Calculated properties

Task: estimate the LAK on r2SCAN geometries result for an O atom (of a hydroxyl; neighbours Ga at 1.88 Å (which has 3 O), Ga at 1.96 Å (5 O); H at 0.987 Å; 0.99 Å from the defect) at interstitial H (charge -1; as a hydroxyl; nearest metals Zn at 2.4 Å, Ga at 2.5 Å, Ga at 2.5 Å, Ga at 2.6 Å and Zn at 3.3 Å) in a-In–Ga–Zn–O with cation ratio In:Ga:Zn = 2:1:3 (remark: such values missed their lab check; a learned potential made the glass; metals trap two of the electrons, and in HSE06 such forms are almost never as stable as charge +1; includes a lasting rearrangement of the glass).
Answer: oxygen-17 quadrupolar coupling C_Q 6.77 MHz and EFG asymmetry parameter η 0.57

Q: What does HSE06 on r2SCAN geometries give for an O atom (bonded to 1 In and 2 Ga; 2.89 Å from the defect) at an O vacancy holding two H (charge 0; as two H on metals; the missing O was bonded to 3 Ga; nearest metals Ga at 1.9 Å, Ga at 2.0 Å, Ga at 2.1 Å, Ga at 3.7 Å and Ga at 3.9 Å) in amorphous oxide of In and Ga in the atomic ratio 1:5 (remark: such values missed their lab check; a learned potential made the glass)?
A: The oxygen-17 quadrupolar coupling C_Q is 7.18 MHz.

Q: What does LAK on r2SCAN geometries give for an O atom (bonded to 3 In and 1 Zn; 3.49 Å from the defect) at interstitial H (charge -1; as a hydroxyl; nearest metals Zn at 2.2 Å, Zn at 2.2 Å, Zn at 2.6 Å, In at 2.7 Å and In at 2.9 Å) in amorphous oxide of In and Zn in the atomic ratio 1:2 (remark: such values missed their lab check; a learned potential made the glass; it may ionize in a larger cell; metals trap two of the electrons, and in HSE06 such forms are almost never as stable as charge +1)?
A: The oxygen-17 quadrupolar coupling C_Q is 2.65 MHz.

Task: estimate the r²SCAN result for an O atom (bonded to 2 In and 2 Zn; 2.75 Å from the defect) at an O vacancy holding one H (charge -1; as H on metal; the missing O was bonded to 1 Ga and 2 Zn; nearest metals Zn at 1.4 Å, Ga at 1.8 Å, Zn at 2.0 Å, Zn at 3.4 Å and In at 3.6 Å) in a-In–Ga–Zn–O with cation ratio In:Ga:Zn = 1:1:4 (remark: such values missed their lab check; a learned potential made the glass; it may ionize in a larger cell; metals trap two of the electrons, and in HSE06 such forms are almost never as stable as charge +1).
Answer: oxygen-17 quadrupolar coupling C_Q 1.14 MHz and EFG asymmetry parameter η 0.38

Q: What does LAK on r2SCAN geometries give for an O atom (bonded to 1 In, 1 Ga and 2 Zn; 2.49 Å from the defect) at an O vacancy holding one H (charge +1; as H on metal; the missing O was bonded to 3 In; nearest metals In at 2.0 Å, In at 2.1 Å, In at 2.3 Å, Zn at 2.8 Å and Ga at 3.3 Å) in a-In–Ga–Zn–O with cation ratio In:Ga:Zn = 3:1:1 (remark: such values missed their lab check; a learned potential made the glass; includes a lasting rearrangement of the glass)?
A: The oxygen-17 quadrupolar coupling C_Q is 2.49 MHz.

Task: estimate the HSE06 on r2SCAN geometries result for an O atom (bonded to 1 In and 3 Zn; 3.50 Å from the defect) at an O vacancy (charge +2; the missing O was bonded to 1 Ga and 3 Zn; nearest metals Zn at 2.0 Å, Zn at 2.1 Å, Zn at 2.1 Å, Ga at 2.5 Å and Zn at 3.2 Å) in a-In–Ga–Zn–O with cation ratio In:Ga:Zn = 1:3:6 (remark: such values missed their lab check; a learned potential made the glass).
Answer: oxygen-17 quadrupolar coupling C_Q 1.70 MHz

Task: estimate the r²SCAN result for an O atom (bonded to 2 In, 1 Ga and 1 Zn; 2.80 Å from the defect) at an O vacancy with one H 2.2 Å away (charge -1; as H on metal; the missing O was bonded to 1 In and 2 Ga; the metals nearest to the vacant site are Ga at 1.0 Å, Ga at 1.8 Å, In at 2.7 Å, In at 3.0 Å and Zn at 3.4 Å) in a-In–Ga–Zn–O with cation ratio In:Ga:Zn = 2:1:1 (remark: such values missed their lab check; a learned potential made the glass; metals trap two of the electrons, and in HSE06 such forms are almost never as stable as charge +1; the sign means little, as η is near 1).
Answer: oxygen-17 quadrupolar coupling C_Q -3.47 MHz and EFG asymmetry parameter η 0.96

Task: estimate the r²SCAN result for an O atom (bonded to 2 Ga and 1 Zn; 3.86 Å from the defect) at an O vacancy holding two H (charge 0; as two H on metals; the missing O was bonded to 3 Ga; nearest metals Ga at 1.8 Å, Ga at 2.1 Å, Ga at 2.2 Å, Zn at 3.4 Å and Ga at 3.5 Å) in amorphous oxide of Ga and Zn in the atomic ratio 2:1 (remark: such values missed their lab check; a learned potential made the glass).
Answer: oxygen-17 quadrupolar coupling C_Q 5.17 MHz and EFG asymmetry parameter η 0.41

Task: estimate the r²SCAN result for an O atom (bonded to 1 In, 1 Ga and 1 Zn at 1.80 to 2.05 Å) in amorphous In-Ga-Zn oxide (In:Ga:Zn = 2:1:2) (defect-free, quenched sample 7) (remark: such values missed their lab check; a learned potential made the glass).
Answer: oxygen-17 quadrupolar coupling C_Q 4.88 MHz and EFG asymmetry parameter η 0.85

Q: What does r²SCAN give for an O atom (bonded to 3 In at 2.04 to 2.20 Å) in amorphous oxide of In and Zn in the atomic ratio 5:1 (pristine structure from quench run 5) (remark: such values missed their lab check; a learned potential made the glass)?
A: The oxygen-17 quadrupolar coupling C_Q is 2.93 MHz and the EFG asymmetry parameter η is 0.81.

Task: estimate the r²SCAN result for an O atom (bonded to 2 Ga and 1 Zn at 1.81 to 1.97 Å) in amorphous In-Ga-Zn oxide (In:Ga:Zn = 1:3:2) (defect-free, quenched sample 6) (remark: such values missed their lab check; a learned potential made the glass).
Answer: oxygen-17 quadrupolar coupling C_Q 6.03 MHz and EFG asymmetry parameter η 0.54

Task: estimate the r²SCAN result for an O atom (bonded to 1 In and 3 Zn; 1.90 Å from the defect) at interstitial H (charge +1; as a hydroxyl; nearest metals Zn at 2.4 Å, Zn at 2.5 Å, In at 2.6 Å, Zn at 2.6 Å and Zn at 3.0 Å) in amorphous oxide of In and Zn in the atomic ratio 2:1 (remark: such values missed their lab check; a learned potential made the glass).
Answer: oxygen-17 quadrupolar coupling C_Q 2.17 MHz and EFG asymmetry parameter η 0.82

Q: What does r²SCAN give for an O atom (of a hydroxyl; neighbours Ga at 2.05 Å (which has 6 O), Ga at 2.12 Å (5 O), Ga at 2.19 Å (5 O); H at 0.979 Å; 0.98 Å from the defect) at interstitial H (charge +1; as a hydroxyl; nearest metals Ga at 2.5 Å, Ga at 2.5 Å, Ga at 2.6 Å, Ga at 2.8 Å and Ga at 2.8 Å) in Ga₂O₃ in the amorphous phase (remark: such values missed their lab check; a learned potential made the glass)?
A: The oxygen-17 quadrupolar coupling C_Q is -5.13 MHz and the EFG asymmetry parameter η is 0.22.

Task: estimate the r²SCAN result for an O atom (bonded to 3 Ga at 1.84 to 1.99 Å) in amorphous oxide of Ga and Zn in the atomic ratio 5:1 (pristine structure from quench run 4) (remark: such values missed their lab check; a learned potential made the glass).
Answer: oxygen-17 quadrupolar coupling C_Q 5.38 MHz and EFG asymmetry parameter η 0.32

Task: estimate the HSE06 on r2SCAN geometries result for an O atom (bonded to 2 In and 2 Ga; 3.77 Å from the defect) at interstitial H (charge +1; as a hydroxyl; nearest metals Zn at 2.4 Å, Ga at 2.6 Å, In at 2.7 Å, Ga at 2.9 Å and Ga at 3.3 Å) in a-In–Ga–Zn–O with cation ratio In:Ga:Zn = 1:4:1 (remark: such values missed their lab check; a learned potential made the glass).
Answer: oxygen-17 quadrupolar coupling C_Q -1.65 MHz

Task: estimate the r²SCAN result for an O atom (bonded to 1 In and 2 Ga; 3.78 Å from the defect) at an O vacancy holding one H (charge +1; as H on metal; the missing O was bonded to 2 In and 2 Ga; nearest metals Ga at 1.9 Å, Ga at 2.4 Å, In at 2.4 Å, In at 2.8 Å and In at 3.4 Å) in a-In–Ga–Zn–O with cation ratio In:Ga:Zn = 2:3:1 (remark: such values missed their lab check; a learned potential made the glass).
Answer: oxygen-17 quadrupolar coupling C_Q 5.70 MHz and EFG asymmetry parameter η 0.61